First-principles data

zinc-blende GaN with charge-compensating vacancies on 4.17% of the cation sublattice and 4.17% of the N sublattice, unstrained Ga46N46 supercell; HSE06 on r²SCAN+rVV10 geometries (remark: not checked against measurements); E_VBM − E_VBM(wurtzite), aligned at the anions 0.17 eV; lowest unoccupied level relative to that of the wurtzite phase, aligned at the anions -0.29 eV
O-deficient site (V_O) with 2 F added, close to the a-Al2O3/a-InGaZnO4 interface, at a depth of 0.2 Å in amorphous InGaZnO4 from interface 1; HISS (remark: one site in one model; a lower structure may be missing; not checked against measurements); energy change on passivation, atoms exchanged with F2 molecules, Fermi level at midgap of amorphous InGaZnO4 (negative if exothermic) -5.05 eV; energy of the passivation reaction with 2 HF that releases H2 (negative = exothermic), EF at midgap of amorphous InGaZnO4 1.03 eV